{"compound": "hexagonal CoMnGe", "system": "+1.6% isotropic strain within the (10-10) plane", "method": "PET-OMat-S (machine-learned potential)", "wavenumber of the lowest-lying optical phonon at the Brillouin zone centre (negative if imaginary) [cm-1]": 87.24}
{"compound": "Ga7P2Bi4Sb", "space_group": "R3m, rhombohedral", "method": "MACE-MPA-0 (machine-learned potential)", "bulk elastic modulus [GPa]": 49}
{"compound": "Bi2PtCa", "space_group": "P-6m2, hexagonal", "method": "GGA-PBEsol", "average DOS within approximately ±0.4 eV of the Fermi level [states/eV per atom]": 0.567, "largest normal-mode wavenumber at the simulation cell's Brillouin-zone center [cm-1]": 140.8}
{"compound": "HfCu2Br6", "space_group": "R-3, rhombohedral", "method": "GGA-PBEsol", "formation enthalpy [eV atom⁻¹]": -1.00}